Computed values

a hexagonal wurtzite Zn0.67Mg0.33O(0001) slab between the Si-terminated (111) surfaces of two NiSi2 electrodes shorted together (8 cation planes thick, ordered alloy with zigzag chains of the rarer cation, fluorite-type NiSi2 strained to fit the film, abrupt single-domain model, at the interface that the polarization points toward) was studied in r²SCAN+rVV10 (remark: not checked against measurements; the film reconstructed here), where its areal density of contacts from the film's Mg to the electrode's Si equals 4.9 per nm², its shortest length of contacts from the film's Mg to the electrode's Si equals 2.61 Å, its mean length of contacts from the film's Mg to the electrode's Si equals 2.77 Å, its areal density of contacts from the film's Zn to the electrode's Ni equals 2.4 per nm², its shortest length of contacts from the film's Zn to the electrode's Ni equals 2.66 Å and its mean length of contacts from the film's Zn to the electrode's Ni equals 2.74 Å.